Simulation summary

When the (0001) surface of CsK2 (P63/mmc) (ending in K over Cs and, on the other side, ending in Cs over 3 K) is calculated with r2SCAN meta-GGA, the surface energy averaged over both terminations is 0.12 J m-2 and the mean tensile surface stress averaged over in-plane directions is 0.0 N/m.

When the (11-20) surface plane of NaLi2Ru6O12 (P-6, #174) (top layer NaLi2, then O and, on the other side, top layer O, then O and O) is calculated with r2SCAN meta-GGA, the surface energy averaged over both terminations is 1.53 J m-2 and the mean tensile surface stress averaged over in-plane directions is -0.8 N/m.

When the (101) surface plane of Zn2SnGeP4 (I-4, #82) (top layer half a plane of P, then Zn and, on the other side, top layer half a plane of P, then Zn, P and Ge) is calculated with r2SCAN meta-GGA, the surface energy averaged over both terminations is 0.89 J m-2, the lowest empty surface level below the bottom of the conduction band is 0.39 eV and the mean tensile surface stress averaged over in-plane directions is 1.6 N/m.

We ran r2SCAN meta-GGA on the (001) surface of Nb2Rh2GaSb (I-42d) (ending in 2 Rh over Nb2GaSb and, on the other side, ending in Nb2GaSb over 2 Rh) and found that its surface energy averaged over both terminations is 2.21 J m-2 and its mean tensile surface stress averaged over in-plane directions is 1.9 N/m.

When the (101) surface plane of Ag2Cu2O3 (I41/amd, #141) (top layer O, then Ag3Cu and, on the other side, top layer 2 O, then AgCu3) is calculated with r2SCAN meta-GGA, the surface energy averaged over both terminations is 0.82 J m-2, the lowest empty surface level below the bottom of the conduction band is 0.45 eV and the mean tensile surface stress averaged over in-plane directions is 1.3 N/m.

When the (001) surface plane of V2CrGe (P42/mmc, #131) (top layer Cr, then V2Ge and, on the other side, top layer V2Ge, then Cr) is calculated with r2SCAN meta-GGA, the surface energy averaged over both terminations is 2.42 J m-2 and the mean tensile surface stress averaged over in-plane directions is 1.5 N/m.

We ran r2SCAN+rVV10 on the (10-11) surface plane of La3ZnN (R-3c, #167) (top layer La, then LaZn and, on the other side, top layer N, then La) and found that its surface energy averaged over both terminations is 1.24 J m-2 and its mean tensile surface stress averaged over in-plane directions is 0.9 N/m.

When the (111) surface plane of Pd16S7 (I-43m, #217) (top layer 3 Pd, then 3 S and 9 Pd and, on the other side, top layer S, then Pd) is calculated with r2SCAN meta-GGA, the surface energy averaged over both terminations is 1.07 J m-2 and the mean tensile surface stress averaged over in-plane directions is 0.5 N/m.

We ran r2SCAN meta-GGA on the (101) surface plane of MgFeIr4Ga2 (P4/mmm, #123) (top layer 2 Ir, then 2 Ga and, on the other side, top layer MgFe, then 2 Ir) and found that its surface energy averaged over both terminations is 2.53 J m-2 and its mean tensile surface stress averaged over in-plane directions is 2.8 N/m.

When the (001) surface plane of CuAl2-type dimolybdenum boride (top layer 2 Mo, then B and, on the other side, top layer B, then 2 Mo) is calculated with r2SCAN meta-GGA, the surface energy averaged over both terminations is 3.04 J m-2 and the mean tensile surface stress averaged over in-plane directions is 1.6 N/m.

When the (01-120) surface plane of CdIn4P4S (R3m, #160) (top layer CdIn4P4S, then CdIn4P4S) is calculated with r2SCAN+rVV10, the surface energy averaged over both terminations is 0.80 J m-2 and the mean tensile surface stress averaged over in-plane directions is 0.4 N/m.

We ran r2SCAN meta-GGA on the (101) surface plane of BaTi2As2O (P4/mmm, #123) (top layer TiO, then As and, on the other side, top layer As, then BaTi) and found that its surface energy averaged over both terminations is 0.92 J m-2 and its mean tensile surface stress averaged over in-plane directions is 1.5 N/m.

We ran r2SCAN meta-GGA on the (001) surface plane of BaSrAg2Se2F2 (P4mm, #99) (top layer half a plane of Ba, then 2 F and, on the other side, top layer half a plane of Ba, then Se) and found that its surface energy averaged over both terminations is 0.88 J m-2 and its mean tensile surface stress averaged over in-plane directions is 0.0 N/m.

When the (0001) surface plane of Cs6K3AlSb4 (P63/mmc, #194) (top layer half a plane of Cs, then Sb and, on the other side, top layer half a plane of Cs, then K3AlSb3) is calculated with r2SCAN+rVV10, the surface energy averaged over both terminations is 0.38 J m-2, the filled surface-state level above E_v is 0.18 eV, the lowest empty surface level below the bottom of the conduction band is 0.63 eV and the mean tensile surface stress averaged over in-plane directions is 0.2 N/m.

When the (101) surface of Co4Ga (I4/m) (ending in Co over Co and, on the other side, ending in Co over Ga) is calculated with r2SCAN meta-GGA, the surface energy averaged over both terminations is 2.30 J m-2 and the mean tensile surface stress averaged over in-plane directions is 1.7 N/m.

We ran r2SCAN meta-GGA on the (10-11) surface plane of Nd3MnAlS7 (P63, #173) (top layer S, then S and Nd) and found that its surface energy averaged over both terminations is 0.83 J m-2 and its mean tensile surface stress averaged over in-plane directions is 0.0 N/m.

When the (001) surface plane of PdPtAgZn (P4mm, #99) (top layer Ag, then Pd and, on the other side, top layer Pt, then Zn) is calculated with r2SCAN meta-GGA, the surface energy averaged over both terminations is 1.41 J m-2 and the mean tensile surface stress averaged over in-plane directions is 1.7 N/m.

We ran r2SCAN meta-GGA on the (211) surface plane of argyrodite Li6O(PO4)Br (top layer Br (out of O2PBr), then Li, O and 2 Li and, on the other side, top layer Li2O2, then O2P (out of O2PBr) and Li) and found that its surface energy averaged over both terminations is 0.75 J m-2, its filled surface-state level above E_v is 0.72 eV, its lowest empty surface level below the bottom of the conduction band is 1.40 eV and its mean tensile surface stress averaged over in-plane directions is 0.2 N/m.

We ran r2SCAN meta-GGA on the (01-12) surface of rhombohedral Ni3Se2 (R32) (ending in half a plane of Ni over Ni and Se) and found that its surface energy averaged over both terminations is 0.60 J m-2 and its mean tensile surface stress averaged over in-plane directions is 0.5 N/m.

When the (110) surface plane of Fe2NiPdN (P4/mmm, #123) (top layer 2 Fe, then NiPdN and, on the other side, top layer NiPdN, then 2 Fe) is calculated with r2SCAN meta-GGA, the surface energy averaged over both terminations is 2.09 J m-2 and the mean tensile surface stress averaged over in-plane directions is 0.5 N/m.

We ran r2SCAN meta-GGA on the (111) surface plane of L21 Co2CrGa (top layer half a plane of Co, then Cr and, on the other side, top layer half a plane of Co, then Ga) and found that its surface energy averaged over both terminations is 2.62 J m-2 and its mean tensile surface stress averaged over in-plane directions is 0.2 N/m.

We ran r2SCAN meta-GGA on the (11-21) surface plane of LiErGe (P-62m, #189) (top layer Li, then Ge and, on the other side, top layer 2 Ge, then 2 Er) and found that its surface energy averaged over both terminations is 1.22 J m-2 and its mean tensile surface stress averaged over in-plane directions is 0.0 N/m.

We ran r2SCAN+rVV10 on the (011) surface of Cu2SnTe3 (Imm2) (ending in half a plane of Cu over Te) and found that its surface energy averaged over both terminations is 0.52 J m-2 and its mean tensile surface stress averaged over in-plane directions is 0.0 N/m.

When the (100) surface plane of Ho4NiGa12 (Im-3m, #229) (top layer half a plane of Ga, then Ho4Ga2 and, on the other side, top layer half a plane of Ga, then NiGa8) is calculated with r2SCAN meta-GGA, the surface energy averaged over both terminations is 1.25 J m-2 and the mean tensile surface stress averaged over in-plane directions is 1.3 N/m.

We ran r2SCAN+U on the (001) surface plane of Ba2MnTaO6 (I4/mmm, #139) (top layer MnTaO4, then O and, on the other side, top layer O, then 2 Ba) and found that its surface energy averaged over both terminations is 1.14 J m-2, its filled surface-state level above E_v is 0.49 eV and its mean tensile surface stress averaged over in-plane directions is 2.2 N/m.

When the (011) surface plane of Hf3CN2 (Immm, #71) (top layer Hf, then C and, on the other side, top layer N, then Hf and N) is calculated with r2SCAN meta-GGA, the surface energy averaged over both terminations is 2.49 J m-2 and the mean tensile surface stress averaged over in-plane directions is 0.7 N/m.

When the (101) surface plane of Ni3Ge2 (Pmma, #51) (top layer half a plane of Ge, then 2 Ni and, on the other side, top layer half a plane of Ge, then Ge and Ni) is calculated with r2SCAN meta-GGA, the surface energy averaged over both terminations is 1.71 J m-2 and the mean tensile surface stress averaged over in-plane directions is 1.3 N/m.

When the (111) surface plane of SrPt4Ag (F-43m, #216) (top layer half a plane of Ag, then Pt and, on the other side, top layer half a plane of Ag, then 3 Pt) is calculated with r2SCAN meta-GGA, the surface energy averaged over both terminations is 1.38 J m-2 and the mean tensile surface stress averaged over in-plane directions is 1.4 N/m.

When the (001) surface plane of Ba5Au2In (I4/mcm, #140) (top layer In, then 2 Ba and, on the other side, top layer 2 Ba, then BaAu2) is calculated with r2SCAN meta-GGA, the surface energy averaged over both terminations is 0.47 J m-2 and the mean tensile surface stress averaged over in-plane directions is -0.1 N/m.

When the (0001) surface plane of tungsten diselenide (P63mc, #186) (top layer Se, then W, Se and Se) is calculated with r2SCAN+rVV10, the surface energy averaged over both terminations is 0.18 J m-2, the cleavage energy per unit area is 22.2 meV/Å² and the mean tensile surface stress averaged over in-plane directions is 0.1 N/m.

When the (10-11) surface plane of La8GeSe3S4 (R-3m, #166) (top layer half a plane of Se2S2, then 4 La) is calculated with r2SCAN+rVV10, the surface energy averaged over both terminations is 1.33 J m-2 and the mean tensile surface stress averaged over in-plane directions is 0.2 N/m.

We ran r2SCAN meta-GGA on the (100) surface plane of C12A7 electride (Ca6Al7O16) (top layer Al, then Ca and, on the other side, top layer Ca, then 2 O) and found that its surface energy averaged over both terminations is 1.06 J m-2 and its mean tensile surface stress averaged over in-plane directions is -0.2 N/m.